Task: estimate the rev-vdW-DF2 result for subsurface interstitial S under the Al-terminated RuAl(100) surface (1.4 S atoms/nm², most stable site 2.15 to 4.3 Å deep) (remark: this method missed its lab check on pure metals).
Answer: E_abs (S reference: H2S(g) − H2(g), exothermic if < 0) 2.61 eV and energy relative to the S adatom 4.50 eV

Q: What does rev-vdW-DF2 give for N absorbed interstitially just beneath the Al3Sc(111) surface with Al/Sc termination (1.1 N atoms/nm², most stable site 2.15 to 4.3 Å deep) (remark: this method missed its lab check on pure metals)?
A: The absorption energy of N relative to NH3(g) − 3/2 H2(g) (negative = exothermic) is -0.27 eV and the energy relative to the N adatom is 0.17 eV.

Task: estimate the BEEF-vdW on rescaled rev-vdW-DF2 geometries result for atomic silicon incorporated interstitially just below the (111)-oriented Ir surface (1.7 Si atoms/nm², most stable site 2.15 to 4.3 Å deep) (remark: the same calculation in rev-vdW-DF2 missed its lab check on pure metals; metastable, as a structure with a displaced host atom lies over 1 eV lower).
Answer: absorption energy (Si taken from solid Si, negative if exothermic) 3.00 eV and energy relative to the Si adatom 4.22 eV

Task: estimate the RPBE on rescaled rev-vdW-DF2 geometries result for Si-terminated C54-TiSi2(111) with subsurface interstitial P (axes a < b < c, 1.5 P atoms/nm², most stable site up to 2.15 Å deep) (remark: the same calculation in rev-vdW-DF2 missed its lab check on pure metals; the clean surface is partly reconstructed; a host atom moved far off its site; metastable, as a structure with a displaced host atom lies over 1 eV lower).
Answer: absorption energy of P relative to PH3(g) − 3/2 H2(g) (negative = exothermic) 1.71 eV and energy relative to the P adatom 2.22 eV

Task: estimate the r2SCAN+rVV10 on rescaled rev-vdW-DF2 geometries result for subsurface interstitial O under the Si-terminated tetragonal MoSi2(112) surface (1.2 O atoms/nm², most stable site up to 2.15 Å deep) (remark: the same calculation in rev-vdW-DF2 missed its lab check on pure metals).
Answer: E_abs (O reference: H2O(g) − H2(g), exothermic if < 0) 1.90 eV and energy relative to the O adatom 2.90 eV

Q: What does r2SCAN+rVV10 on rescaled rev-vdW-DF2 geometries give for atomic fluorine incorporated interstitially just below the (110)-oriented W surface (1.8 F atoms/nm², most stable site 2.15 to 4.3 Å deep) (remark: the same calculation in rev-vdW-DF2 missed its lab check on pure metals)?
A: The F absorption energy relative to gas-phase HF − ½ H2 (negative = exothermic) is 5.31 eV and the energy relative to the F adatom is 6.61 eV.

Task: estimate the r2SCAN+rVV10 on rescaled rev-vdW-DF2 geometries result for B absorbed interstitially just beneath the NiAl(110) surface with Al/Ni termination (1.4 B atoms/nm², most stable site 2.15 to 4.3 Å deep) (remark: the same calculation in rev-vdW-DF2 missed its lab check on pure metals; a whole plane shifted sideways, so it may depend on the slab's size).
Answer: absorption energy of B relative to BH3(g) − 3/2 H2(g) (negative = exothermic) 1.58 eV and energy relative to the B adatom 1.89 eV

Task: estimate the r2SCAN+rVV10 on rescaled rev-vdW-DF2 geometries result for subsurface interstitial O under the Ru/Si-terminated CsCl-type RuSi(110) surface (1.4 O atoms/nm², most stable site up to 2.15 Å deep) (remark: the same calculation in rev-vdW-DF2 missed its lab check on pure metals).
Answer: E_abs (O reference: H2O(g) − H2(g), exothermic if < 0) 3.28 eV and energy relative to the O adatom 3.55 eV

Task: estimate the BEEF-vdW on rescaled rev-vdW-DF2 geometries result for chlorine interstitial in the subsurface region of CoSi2(111) (Si-terminated) (2.0 Cl atoms/nm², most stable site up to 2.58 Å deep) (remark: the same calculation in rev-vdW-DF2 missed its lab check on pure metals; the thin clean slab is slightly more stable with its upper planes slid; metastable, as a structure with a displaced host atom lies over 1 eV lower).
Answer: Cl absorption energy relative to gas-phase HCl − ½ H2 (negative = exothermic) 5.48 eV and energy relative to the Cl adatom 6.41 eV

Task: estimate the BEEF-vdW on rescaled rev-vdW-DF2 geometries result for nitrogen interstitial in the subsurface region of tetragonal WSi2(112) (Si-terminated) (1.2 N atoms/nm², most stable site 2.15 to 4.3 Å deep) (remark: the same calculation in rev-vdW-DF2 missed its lab check on pure metals).
Answer: absorption energy of N relative to NH3(g) − 3/2 H2(g) (negative = exothermic) 2.94 eV and energy relative to the N adatom 2.98 eV

Task: estimate the rev-vdW-DF2 result for atomic chlorine incorporated interstitially just below the (100)-oriented Rh surface (1.7 Cl atoms/nm², most stable site 2.15 to 4.3 Å deep) (remark: this method missed its lab check on pure metals; a host atom moved far off its site).
Answer: Cl absorption energy relative to gas-phase HCl − ½ H2 (negative = exothermic) 5.25 eV and energy relative to the Cl adatom 6.82 eV

Task: estimate the rev-vdW-DF2 result for atomic nitrogen incorporated interstitially just below the (111)-oriented Cu surface (2.0 N atoms/nm², most stable site 2.15 to 4.3 Å deep) (remark: this method missed its lab check on pure metals).
Answer: absorption energy of N relative to NH3(g) − 3/2 H2(g) (negative = exothermic) 2.75 eV and energy relative to the N adatom 0.55 eV

Q: What does r2SCAN+rVV10 on rescaled rev-vdW-DF2 geometries give for O absorbed interstitially just beneath the CoSi(100) surface with Co/Si termination (1.3 O atoms/nm², most stable site 2.15 to 4.3 Å deep) (remark: the same calculation in rev-vdW-DF2 missed its lab check on pure metals; the slab may have a lower magnetic state; the clean slab may be magnetic)?
A: The E_abs (O reference: H2O(g) − H2(g), exothermic if < 0) is 3.12 eV.

Q: What does r2SCAN+rVV10 on rescaled rev-vdW-DF2 geometries give for subsurface interstitial H under the Ru(10-10) surface (1.4 H atoms/nm², most stable site 2.15 to 4.3 Å deep) (remark: the same calculation in rev-vdW-DF2 missed its lab check on pure metals)?
A: The dissociative absorption energy of gaseous H2 per H atom (negative for exothermic uptake) is 0.33 eV and the energy relative to the H adatom is 0.98 eV.

Task: estimate the RPBE on rescaled rev-vdW-DF2 geometries result for atomic nitrogen incorporated interstitially just below the (110)-oriented Mo surface (1.8 N atoms/nm², most stable site up to 2.15 Å deep) (remark: the same calculation in rev-vdW-DF2 missed its lab check on pure metals).
Answer: absorption energy of N relative to NH3(g) − 3/2 H2(g) (negative = exothermic) 1.25 eV and energy relative to the N adatom 1.87 eV

Q: What does r2SCAN+rVV10 on rescaled rev-vdW-DF2 geometries give for subsurface interstitial C under the Si-terminated Mo3Si(110) surface (1.5 C atoms/nm², most stable site up to 2.15 Å deep) (remark: the same calculation in rev-vdW-DF2 missed its lab check on pure metals)?
A: The E_abs (C reference: CH4(g) − 2 H2(g), exothermic if < 0) is 2.81 eV and the energy relative to the C adatom is 0.17 eV.

Q: What does RPBE on rescaled rev-vdW-DF2 geometries give for fluorine interstitial in the subsurface region of TaSi2(10-12) (Si-terminated) (1.0 F atoms/nm², most stable site 2.15 to 4.3 Å deep) (remark: the same calculation in rev-vdW-DF2 missed its lab check on pure metals; a host atom moved far off its site)?
A: The F absorption energy relative to gas-phase HF − ½ H2 (negative = exothermic) is 2.91 eV and the energy relative to the F adatom is 3.93 eV.

Q: What does BEEF-vdW on rescaled rev-vdW-DF2 geometries give for subsurface interstitial C under the Si-terminated NiSi2(111) surface (2.0 C atoms/nm², most stable site 2.58 to 5.16 Å deep) (remark: the same calculation in rev-vdW-DF2 missed its lab check on pure metals; a whole plane shifted sideways, so it may depend on the slab's size)?
A: The E_abs (C reference: CH4(g) − 2 H2(g), exothermic if < 0) is 4.32 eV and the energy relative to the C adatom is 0.98 eV.

Q: What does r2SCAN+rVV10 on rescaled rev-vdW-DF2 geometries give for P absorbed interstitially just under the Al-terminated (001) surface of CuAl2 (θ phase) (1.4 P atoms/nm², most stable site 2.15 to 4.3 Å deep) (remark: the same calculation in rev-vdW-DF2 missed its lab check on pure metals; a whole plane shifted sideways, so it may depend on the slab's size; metastable, as a structure with a displaced host atom lies lower)?
A: The absorption energy of P relative to PH3(g) − 3/2 H2(g) (negative = exothermic) is 1.57 eV and the energy relative to the P adatom is 3.07 eV.

Q: What does r2SCAN+rVV10 on rescaled rev-vdW-DF2 geometries give for subsurface interstitial N under the Si-terminated MnP-type RhSi(011) surface (axes b < a < c, 1.3 N atoms/nm², most stable site 2.15 to 4.3 Å deep) (remark: the same calculation in rev-vdW-DF2 missed its lab check on pure metals; a whole plane shifted sideways, so it may depend on the slab's size)?
A: The absorption energy of N relative to NH3(g) − 3/2 H2(g) (negative = exothermic) is 3.15 eV and the energy relative to the N adatom is 1.52 eV.

Task: estimate the r2SCAN+rVV10 on rescaled rev-vdW-DF2 geometries result for H absorbed interstitially just beneath the IrAl(110) surface with Al/Ir termination (2.0 H atoms/nm², most stable site up to 2.15 Å deep) (remark: the same calculation in rev-vdW-DF2 missed its lab check on pure metals).
Answer: dissociative absorption energy of gaseous H2 per H atom (negative for exothermic uptake) 0.81 eV and energy relative to the H adatom 1.53 eV

Task: estimate the RPBE on rescaled rev-vdW-DF2 geometries result for hydrogen interstitial in the subsurface region of PtSi(011) (Si-terminated) (axes b < a < c, 1.3 H atoms/nm², most stable site 2.37 to 4.73 Å deep) (remark: the same calculation in rev-vdW-DF2 missed its lab check on pure metals).
Answer: dissociative absorption energy of gaseous H2 per H atom (negative for exothermic uptake) 1.46 eV

Task: estimate the RPBE on rescaled rev-vdW-DF2 geometries result for S absorbed interstitially just beneath the NiSi(111) surface with Ni/Si termination (axes b < a < c, 1.3 S atoms/nm², most stable site 2.15 to 4.3 Å deep) (remark: the same calculation in rev-vdW-DF2 missed its lab check on pure metals; a host atom moved far off its site; metastable, as a structure with a displaced host atom lies over 1 eV lower).
Answer: E_abs (S reference: H2S(g) − H2(g), exothermic if < 0) 3.42 eV and energy relative to the S adatom 4.34 eV

Q: What does rev-vdW-DF2 give for subsurface interstitial F under the Al-terminated γ-TiAl(110) surface (indices of the four-atom cell, 1.5 F atoms/nm², most stable site up to 2.15 Å deep) (remark: this method missed its lab check on pure metals)?
A: The F absorption energy relative to gas-phase HF − ½ H2 (negative = exothermic) is 0.55 eV and the energy relative to the F adatom is 2.12 eV.